First-principles data

Formula & Space group & System & Theory & Remark & Result \\
\hline
In$_2$O$_3$ in the amorphous phase & - & O atom (bonded to 3 In; to 4 In without the defect; 3.63 Å from the defect) at interstitial H (charge +1; as a hydroxyl; nearest metals In at 2.4 Å, In at 2.7 Å, In at 2.7 Å, In at 2.8 Å and In at 2.8 Å) & LAK on r2SCAN geometries & such values missed their lab check; a learned potential made the glass & quadrupole coupling C_Q of ¹⁷O 3.21 MHz \\
corundum (Al$_2$O$_3$) & - & Zr–Zr defect pair (Zr$_{Al}$–Zr$_{Al}$), charge -1, spin 1/2, about Ci symmetry, nucleus: Al with 6 O at 1.85 to 2.00 Å, 2.91 Å from the atom with the most spin, mean of 2 alike & r2SCAN on HSE06 geometries & the isotropic part lacks core polarization & isotropic ²⁷Al hyperfine coupling a 7.66 MHz; axial ²⁷Al hyperfine coupling b (A∥ = a + 2b) 0.38 MHz \\
RuSi & Pm$\bar{3}$m & vacancy-mediated migration of In, substitutional on the Ru site, paired with V_Ru & PBEsol on r2SCAN geometries & the same calculation in r2SCAN missed its lab check; may not be converged with the cell's size & activation energy of diffusion at a fixed vacancy concentration 3.17 eV \\
zinc-blende ZnSe & - & Si replacing Se (Si$_{Se}$), neutral charge state, spin moment 2 μ$_B$, defect density 1×10²⁰ cm⁻³ & r2SCAN + T-matrix and Boltzmann transport & this method missed its lab check; leaves out scattering by the defect's spin or reorientation; rough, as its electronic state depends on the k-points & mean phonon-defect scattering rate (0.5 THz) 1.3 ns⁻¹; mean phonon-defect scattering rate (1 THz) 160 ns⁻¹; mean phonon-defect scattering rate (1.5 THz) 59 ns⁻¹; mean phonon-defect scattering rate (2 THz) 50 ns⁻¹; mean phonon-defect scattering rate (3 THz) 36 ns⁻¹ \\
SiH3CH3 adsorbed on Si-terminated NiSi2(111) precovered with 15.6 Si per nm² & - & 1.15 nm² cell & RPBE//rev-vdW-DF2 & the same calculation in rev-vdW-DF2 missed its lab check on clean surfaces & adsorption energy (negative if bound) 0.15 eV; change in adsorption energy from the clean surface (positive if weaker) 0.01 eV \\
adsorbed Mg cluster of size n = 4 on Ta(110) & - & most stable configuration found, no reaction with the surface & DFT-PBEsol & the same calculation in r2SCAN+rVV10 missed its lab check; a larger cell may hold a lower, longer shape & binding energy per atom against isolated adatoms (positive if bound) 0.00 eV; energy to detach one atom as an isolated adatom 0.05 eV; energy per atom relative to the bulk metal -0.43 eV; binding energy per atom against free atoms (positive if bound) 2.15 eV; energy to split into adsorbed clusters of 2 and 2 atoms 0.03 eV \\
single O vacancy near where Al$_2$O$_3$ meets the Ga-terminated (001) face of GaAs & - & 0.1 Å into the amorphous Al2O3 from interface 1, the upper cation-terminated (001) face of GaAs against Al2O3 & HISS & one site in one model; one charge is only metastable; the same calculation in HSE06 missed its lab check & transition level above valence band of GaAs (-1/-2) 1.68 eV \\
HfZrO4 & Pc & Cr on Hf's site, net spin 3 μB at charge -1 and 4 μB at charge -2 & DD-r2SCAN & the host also self-traps holes; such values missed their lab check & vertical emission energy if radiative (hole capture at charge -2) 3.14 eV; vertical photoionization energy (hole release from charge -1) 6.08 eV \\
SnS-type Janus monolayer Si$_2$SSe having Si–S atoms on the top face and Si–Se atoms on the bottom face & - & without the polar distortion, at its own equilibrium lattice & DFT-r2SCAN & not checked against measurements; the gap closes away from the polar form, so it's sensitive to the k-mesh; the gap closes, so it's sensitive to the k-mesh & energy relative to the polar form 450.63 meV per 4-atom cell \\
amorphous In-Ga-Zn oxide (In:Ga:Zn = 2:3:1) & - & Zn atom (bonded to 4 O; to 5 O without the defect; 3.39 Å from the defect) at interstitial H (charge -1; as H on metal; nearest metals Ga at 1.7 Å, Zn at 1.8 Å, Ga at 2.7 Å, Ga at 3.1 Å and In at 3.2 Å) & DFT-r2SCAN & such values missed their lab check; a learned potential made the glass; usually not the lowest form at this charge & quadrupole coupling C_Q of ⁶⁷Zn 26.4 MHz; field-gradient asymmetry η 0.07 \\
monoclinic HfO2 & P21/c & W on Hf's site next to Zr on Hf's site, charge +1, spin 1/2, about C1 symmetry, nucleus: Zr with 7 O at 2.04 to 2.29 Å, part of the defect, 3.45 Å from the atom with the most spin & DD-PBE0 on HSE06 geometries & hardly checked against measurements for such a metal; the isotropic part lacks core polarization & axial ⁹¹Zr hyperfine coupling b (A∥ = a + 2b) -0.22 MHz \\
an extra Be atom in amorphous TiB2 & - & relaxed from the largest voids, mean over sites & DFT-r2SCAN & a learned potential made the glass & magnetic moment of Be (at the easiest hop's saddle) 0 μB; distance from Be to its nearest atom (at the easiest hop's saddle) 1.84 Å \\
rhombohedral LaAlO$_3$ & - & La vacancy (V$_{La}$), total spin moment of 3 μB in the 0 charge state and 2 μB in the -1 charge state & DD-r2SCAN & the spin is unsure & transition level above valence band (0/-1) 1.02 eV; transition level below conduction band (0/-1) 5.22 eV \\
hydroxylated monoclinic ZrO2(-111), with 4.5 bridging OH per nm² & - & C atom (in C7H11NZr; bonded to H, 2 C and Zr; one of 5 alike) of the adsorbed product of the step O-H* + O-Zr(C5H5)(NMe2)2* → (O)2Zr(C5H5)(NMe2)* + HNMe2 (earlier: ZrCp(NMe2)3 binds at O-H and loses NMe2 as HNMe2), coverage 0.75 per nm² & r2SCAN ΔSCF on r2SCAN+rVV10 geometries & its lab check passed, but had no case like this; the product may have lower forms & core-level C 1s binding energy (from the vacuum level of the adsorbate-free surface, calibrated to one measured line) 289.02 eV \\
hydroxylated α-cristobalite SiO$_2$(101) (single silanols, 4.9 OH/nm²) & - & band of the antisymmetric deformation of CH3 bonded to N (11 modes per cell) at the reacting site after the step Mg-O-H* + Hf(NMe2)4 → Mg-O-Hf(NMe2)3* + HNMe2 (earlier: MgCp2 binds at O-H and loses Cp as CpH, then H2O replaces the grafted group's Cp with OH, releasing CpH), cell area 1.6 nm² & rev-vdW-DF2 & not checked against measurements; the product may have lower forms & infrared intensity (per cell, field normal to the surface) 25 km/mol \\
RuTi & Pm$\bar{3}$m & K replacing Ru (K$_{Ru}$), chemical potentials bounded by the elemental phases or spontaneous vacancy formation, competing compounds not considered & optB86b-vdW on r2SCAN geometries & not checked against measurements & solution energy (Ru-rich, K from bulk K) 7.18 eV; solution energy (Ti-rich, K from bulk K) 5.65 eV \\
TiSi$_2$ & Cmcm & interstitial B (B$_{i}$), most favorable B site, 3 Si + 2 Ti coordination, μ_B = μ(α-rhombohedral B) & r2SCAN+rVV10 on rescaled r2SCAN geometries & not checked against measurements & solution energy (without zero-point energy) 2.34 eV \\
perovskite BaZrO3 with 1 Zn for Zr and 1 O vacancy in 8 formula units & - & lowest arrangement found, stress-free, space group Cm, pseudocubic axes a ≤ b ≤ c, single domain at 0 K and fixed strain & r2SCAN+rVV10 with PBEsol's Born charges and ε∞ & not checked against measurements; the cell is polar, so this may be a frozen ferroelectric's response; its symmetry isn't settled & permittivity between fields of ±1 MV/cm (along c) 41.7; polarization induced by 1 MV/cm (along c, in the stiffer sense) 3.58 μC/cm²; energy density stored at 1 MV/cm (along c, in the stiffer sense) 1.77 J/cm³; polarization induced by 1 MV/cm (along c, in the softer sense) 3.63 μC/cm²; energy density stored at 1 MV/cm (along c, in the softer sense) 1.82 J/cm³ \\
periclase (MgO) & - & Pt replacing Mg (Pt$_{Mg}$), charge -1, spin 1/2, about D4h symmetry, nucleus: Mg with 6 O at 1.89 to 2.14 Å, 4.34 Å from the atom with the most spin, mean of 2 alike & DFT-HSE06 & the isotropic part lacks core polarization & isotropic ²⁵Mg hyperfine coupling a 1.04 MHz; axial ²⁵Mg hyperfine coupling b (A∥ = a + 2b) 0.01 MHz \\
N_O defect near the interface between amorphous Al$_2$O$_3$ and the amorphous InGaZnO$_4$ beneath it & - & within non-crystalline InGaZnO$_4$, 6.5 Å from interface no. 1 & TASK & one site in one model; a metastable level in HSE06; includes a wider rearrangement of the stack; a lower state of another sort isn't counted; an unsure charge correction; its depth differs with its charge; the same calculation in HSE06 missed its lab check & transition level above valence band of amorphous InGaZnO4 (+5/+4) 1.28 eV \\
(CH$_3$)$_3$CNH$_2$* → CH$_3$C(CH$_2$)(CH$_3$)NH$_2$* + H* on Ir(111) with 2.5 Me-amd per nm² & - & 1.61 nm² cell, Me-amd: N,N'-dimethylacetamidinate & rev-vdW-DF2 & this method missed its lab check on clean surfaces' barriers & activation barrier from the adsorbed reactant 0.77 eV \\
clean Ge(100)-p(2×2) with buckled dimers & - & Si atom (in SiH3; bonded to 3 H, and to Ge of the surface) of the adsorbed product of the step SiH3(NiPr2) → SiH3* + NiPr2*, adsorbed at an areal density of 0.78/nm² & r2SCAN ΔSCF on r2SCAN+rVV10 geometries & its lab check passed, but had no case like this; the product may have lower forms & core-level Si 2p3/2 binding energy (from the vacuum level of the adsorbate-free surface, calibrated to one measured line) 104.73 eV \\
interstitial H in amorphous In-Ga-Zn oxide (In:Ga:Zn = 5:1:6) & - & 162-atom sample no. 3 & HSE06 + transition-state theory with r2SCAN prefactors & a learned potential made the glass; the activation energy is too high, to judge by measurements & log10 of the diffusivity's Arrhenius prefactor in cm²/s (charge +1, 100 to 400 °C) -1.0 \\
dissociation of adsorbed CH$_3$CH$_2$OH into adsorbed CH$_3$CH$_2$O and H on CH$_3$-precovered Ru(0001) (5.9 CH$_3$ per nm²) & - & surface cell area 1.02 nm² & harmonic transition-state theory on r2SCAN+rVV10//rev-vdW-DF2 & the same calculation in rev-vdW-DF2 missed its lab check on clean surfaces' barriers; any barrier to entering the layer is left out & log10 of the reaction probability per collision from the gas (300 °C, if the layer doesn't block it) -4.3 \\